Mo5 O8 Sr1 in P2_1/c, no. 14 (temperature: 900, bands: hse06) was studied in Boltzmann transport at a constant relaxation time (r2SCAN's bands fitted to HSE06's, with spin-orbit coupling), where its Seebeck coefficient α (no doping, 900 K) equals -222 uV/K. Within Boltzmann transport at a constant relaxation time (r2SCAN's bands fitted to HSE06's, with spin-orbit coupling), Ca7Sn2Bi2 in R-3m (temperature: 900, bands: hse06) is found to have a Seebeck coefficient α (no doping, 900 K) of -291 uV/K. Within Boltzmann transport at a constant relaxation time (r2SCAN's bands fitted to HSE06's, with spin-orbit coupling), Rb1 Sb3 Sn3 in Pnma, no. 62 (temperature: 900, bands: hse06) is found to have a Seebeck coefficient α (no doping, 900 K) of -194 uV/K.